Simulation summary

unpassivated germanium (100) in the p(2×2) tilted-dimer structure, N atom (in C8H24N4Ta; bonded to 2 C and Ta; N-C 1.45 to 1.46 Å, N-Ta 2.04 Å) of the adsorbed product of the step Ta(NMe2)5 → Ta(NMe2)4* + NMe2*, adsorbed at an areal density of 0.78/nm² by r2SCAN+rVV10 (remark: the product may have lower forms) => vertical distance above the highest heavy atom of the adsorbate-free surface 4.1 Å
bare (10-10) facet of hexagonal wurtzite ZnO, F atom (bonded to Mo; F-Mo 1.85 Å) of intact adsorbed MoF6, adsorbed at an areal density of 0.75/nm² by r2SCAN+rVV10 (remark: at best metastable, as a reacted form is lower; a bond of the surface opens) => vertical distance above the highest heavy atom of the adsorbate-free surface 3.5 Å
clean, distorted cubic TaN(100) surface, N atom (bonded to 2 C and Hf, and to Ta of the surface; N-C 1.47 to 1.48 Å, N-Hf 2.13 Å, N-surface Ta 2.37 Å) of intact adsorbed Hf(NEtMe)4, adsorbed at an areal density of 0.65/nm² by r2SCAN+rVV10 (remark: the thin slab distorts; the surface is metastable, as it has a lower form) => vertical distance above the highest heavy atom of the adsorbate-free surface 1.7 Å
Rh(111) (clean surface), F atom (in F5W; bonded to W; F-W 1.85 Å; one of 2 alike) of the adsorbed product of the step WF6 → WF5* + F*, adsorbed at an areal density of 1.01/nm² by r2SCAN+rVV10 (remark: the product may have lower forms) => vertical distance above the highest heavy atom of the adsorbate-free surface 3.0 Å
Ru(0001) surface with a 1/4 ML p(2×2) oxygen adlayer in hcp hollow sites, Cl atom (in Cl3Si; bonded to Si; Cl-Si 2.02 Å) of the adsorbed product of the step Si2Cl6 → SiCl3* + SiCl3* (SiCl3 = trichlorosilyl), adsorbed at an areal density of 0.99/nm² by r2SCAN+rVV10 (remark: the product may have lower forms) => vertical distance above the highest heavy atom of the adsorbate-free surface 3.8 Å
monoclinic HfO₂(001) hydroxylated to 7.6 bridged OH groups/nm², C atom (bonded to 3 F and C; C-F 1.32 to 1.38 Å, C-C 1.56 Å) of intact adsorbed hexafluoroacetylacetone (enol), adsorbed at an areal density of 0.95/nm² by r2SCAN+rVV10 (remark: at best metastable, as a reacted form is lower) => vertical distance above the highest heavy atom of the adsorbate-free surface 1.9 Å
bare Si(100), with buckled dimers (p(2×2)), O atom (bonded to Mo, and to Si of the surface; O-Mo 1.89 Å, O-surface Si 1.68 Å) of intact adsorbed MoO2Cl2, coverage 0.85 per nm² by r2SCAN+rVV10 (remark: at best metastable, as a reacted form is lower) => vertical distance above the highest heavy atom of the adsorbate-free surface 1.1 Å
Ir(111) with one fcc-bound O atom per four top-layer Ir atoms (2×2 periodicity), Cl atom (in Cl4Mo; bonded to Mo, and to Ir of the surface; Cl-Mo 2.81 Å, Cl-surface Ir 2.40 Å) of reacted MoCl5 (split into Cl4Mo (on Ir and O) and Cl (on Ir)), adsorbed at an areal density of 0.98/nm² by r2SCAN+rVV10 (remark: other products may be lower) => vertical distance above the highest heavy atom of the adsorbate-free surface 1.2 Å